DFT results

With r2SCAN, we obtain for an excess Pd atom in non-crystalline Ir₄₅Ta₅₅ (largest interstitial voids as initial sites, relaxed, arithmetic mean over sites) (remark: a learned potential made the glass) a QTAIM charge of Pd at the saddle point of the hop with the smallest migration barrier of -0.80 e, an atoms-in-molecules (AIM) volume of Pd at the saddle of the easiest diffusion jump of 17.0 Å³, a local moment on the Pd atom at the top of the lowest migration barrier of 0 μB and a d_min(Pd–X), X = any atom, at the lowest-energy-barrier saddle point of 2.50 Å.
With r2SCAN, we obtain for an excess Pd atom in non-crystalline HfO₂ (charge +2 e, most stable site in each amorphous cell, cell-averaged) (remark: a learned potential made the glass) an atoms-in-molecules (AIM) charge on Pd of 0.84 e and a total magnetic moment of 0.0 μB.